BLYP gives monoclinic CoNi4 [C2/m, #12] a computed band gap Eg of 0.0 eV. r2SCAN+rVV10 predicts that a Sc-on-Ta substitution (Sc_{Ta}) in Ta2AlC MAX phase (1 in 16) has an electronic DOS in a window of about ±0.4 eV centered on the Fermi energy of 0.279 states/eV per atom. r²SCAN predicts that a neutral Mn vacancy defect (v_{Mn}) (site 2 of 2) in tetragonal Mn3PtN [P-4m2, #115] (40-atom cell) has an electronic DOS in a window of about ±0.4 eV centered on the Fermi energy of 0.392 states/eV per atom, a spin polarization near EF of 1.02 %, a total spin magnetic moment of the cell of 4.093 μ_B and a largest atomic spin magnetic moment of 3.490 μ_B. r²SCAN gives neutral antisite Pd on the Ni sublattice (Pd_{Ni}) (site 2 of 7) in orthorhombic CoPdNi10 [Imm2, #44] (36-atom cell, from the pure elements) a formation enthalpy of 0.1 eV.